Computed values

ordered MoS1.5Se0.5 (P2/m), 2D sheet, 2-layer-thick film by r2SCAN meta-GGA -> ionization potential (IP) 5.81 eV